First-principles data

r²SCAN+rVV10 predicts that CoBTe$_3$ [P$\bar{3}$, trigonal] has a calculated energy gap of 0.00 eV.
r²SCAN gives TiTa$_2$Fe$_2$GeC$_3$ [P4/mmm, tetragonal] a calculated energy gap of 0.00 eV.
GGA-PBEsol predicts that Nb$_8$Co$_4$C$_9$ [C2/m, monoclinic] has a calculated energy gap of 0.00 eV.
Experimentally, InS (β, orthorhombic, Pnnm) has a band gap of 2.07 eV (indirect). r²SCAN+rVV10 predicts that indium monosulfide [I4/mmm, tetragonal] has a calculated energy gap of 0.26 eV.
r²SCAN predicts that Zr2Cr3Ni [Cmcm] has a calculated energy gap of 0.00 eV.
HSE gives carbon dioxide [Ima2, orthorhombic] a calculated energy gap of 6.01 eV.
HSE gives RbBeNbO$_4$ [Pna2$_1$, orthorhombic] a calculated energy gap of 6.15 eV.
DFT-LDA gives VPdAs [P$\bar{6}$2m, hexagonal] a calculated energy gap of 0.00 eV.